Simulation summary

compound; system; theory; remark; result
gaseous Ta(OH)3⁺; doublet, cation of: trihydroxotantalum; ωB97X-D3(BJ); -; "Ta Hirshfeld charge 1.06 e; Hirshfeld charge per hydroxo ligand -0.02 e; Hirshfeld ρs(Ta) 0.98; Hirshfeld spin density on each hydroxide ligand 0.01"
gaseous Ta(SH); name: (sulfanyl)tantalum; ωB97X-D3(BJ); a ground state's spin is unsure; "Ta Hirshfeld charge 0.13 e; Hirshfeld charge on the SH ligand -0.13 e; Hirshfeld ρs(Ta) 1.92; Hirshfeld spin population on the sulfanyl ligand 0.08"
gaseous TaCl4(OMe); name: tetrachloro(methoxo)tantalum; ωB97X-D3(BJ); -; "Ta Hirshfeld charge 0.66 e; minimum Hirshfeld charge on a single Cl atom -0.20 e; Hirshfeld charge of the most positive chlorine atom -0.12 e; Hirshfeld fragment charge of CH3O -0.06 e"
gaseous Ta(allyl)Cl4⁺; doublet, rearranged, cation of: (allyl)tetrachlorotantalum; ωB97X-D3(BJ); -; "Ta Hirshfeld charge 0.68 e; minimum Hirshfeld charge on a single Cl atom -0.01 e; Hirshfeld charge of the most positive chlorine atom 0.01 e; Hirshfeld ρs(Ta) 0.10; spin population (Hirshfeld) of each chlorine atom 0.01"
gaseous TaCl5(NHMe2)⁺; doublet, in loosely held pieces, cation of: pentachloro(dimethylamine)tantalum; ωB97X-D3(BJ); -; "Ta Hirshfeld charge 0.62 e; minimum Hirshfeld charge on a single Cl atom -0.18 e; Hirshfeld charge of the most positive chlorine atom -0.03 e; Hirshfeld ρs(Ta) 0.00; lowest Hirshfeld spin population among the chlorine atoms 0.00; max. Hirshfeld spin on any one Cl atom 0.01"
gaseous TaHCl3⁺; singlet, cation of: trichlorohydridotantalum; ωB97X-D3(BJ); -; "Ta Hirshfeld charge 0.81 e; H Hirshfeld charge -0.04 e; Hirshfeld atomic charge of each Cl 0.07 e"
gaseous TaFCl⁺; triplet, cation of: chlorofluorotantalum; ωB97X-D3(BJ); -; "Ta Hirshfeld charge 1.07 e; F Hirshfeld charge -0.12 e; Cl Hirshfeld charge 0.05 e; Hirshfeld ρs(Ta) 1.94; Hirshfeld ρs(F) 0.02; Hirshfeld ρs(Cl) 0.04"
gaseous TaS2; name: tantalum disulfide; ωB97X-D3(BJ); -; "Ta Hirshfeld charge 0.56 e; Hirshfeld atomic charge of each S -0.28 e; Hirshfeld ρs(Ta) 1.03; spin population (Hirshfeld) of each sulfur atom -0.02"